Within r2SCAN+rVV10, a wurtzite-phase Al$_{0.67}$Sc$_{0.33}$N(0001) layer between two aluminum (111) contacts held at the same potential (8 cation planes thick, ordered alloy with zigzag chains of the rarer cation, fcc Al strained to fit the film, abrupt single-domain model, with 1/3 H added for each outermost cation at its top interface, polarized away from the top interface, at the interface that the polarization points toward) (remark: not checked against measurements; an electrode reconstructed) is found to have a surface density of atomic contacts between the film's aluminum and the electrode's aluminum of 3.6 per nm², a minimum separation between Al atoms of the film and Al atoms of the electrode of 2.74 Å, an average aluminum–aluminum contact distance between the film and the electrode of 2.74 Å, a density of atomic contacts across the interface between film-side Sc and electrode-side Al of 10.9 per nm², a length of the shortest contact between scandium in the film and aluminum in the electrode of 3.06 Å and an interatomic distance averaged over Sc(film)···Al(electrode) contacts of 3.12 Å.